low-density a-InGaZnO<sub>4</sub> (ρ = 4.75 g/cm³), O atom (bonded to 2 In and 1 Zn at 1.87 to 2.24 Å), pristine structure from quench run 8 | r²SCAN with semicore states (remark: such values missed their lab check; a learned potential made the glass) | ¹⁷O quadrupole coupling constant (C_Q): 4.48 MHz
a-In<sub>2</sub>O<sub>3</sub>, O atom (bonded to 3 In at 2.03 to 2.11 Å), pristine structure from quench run 2 | LAK on r²SCAN geometries (remark: such values missed their lab check; a learned potential made the glass) | ¹⁷O quadrupole coupling constant (C_Q): 3.26 MHz
amorphous multicomponent oxide with In, Ga and Zn cations in a mole ratio of 1:1:2, O atom (bonded to 1 In, 1 Ga and 1 Zn; 3.79 Å from the defect) at interstitial H (charge -1; as a hydroxyl; nearest metals Zn at 2.5 Å, In at 2.6 Å, Zn at 2.6 Å, Zn at 2.9 Å and Zn at 3.0 Å) | LAK on r²SCAN geometries (remark: such values missed their lab check; a learned potential made the glass; it may ionize in a larger cell; metals trap two of the electrons, and in HSE06 such forms are almost never as stable as charge +1; includes a lasting rearrangement of the glass; the sign means little, as η is near 1) | ¹⁷O quadrupole coupling constant (C_Q): 2.53 MHz
amorphous multicomponent oxide with In, Ga and Zn cations in a mole ratio of 4:2:3, O atom (bonded to 2 In and 2 Ga; to 2 In and 1 Ga without the defect; 3.50 Å from the defect) at an O vacancy holding one H (charge -1; as H on metal; the missing O was bonded to 1 In, 1 Ga and 1 Zn; nearest metals Ga at 1.4 Å, In at 1.8 Å, Zn at 2.2 Å, In at 3.2 Å and Zn at 3.3 Å) | r²SCAN (remark: such values missed their lab check; a learned potential made the glass; it may ionize in a larger cell; metals trap two of the electrons, and in HSE06 such forms are almost never as stable as charge +1) | ¹⁷O quadrupole coupling constant (C_Q): 2.77 MHz | quadrupolar asymmetry parameter η<sub>Q</sub>: 0.55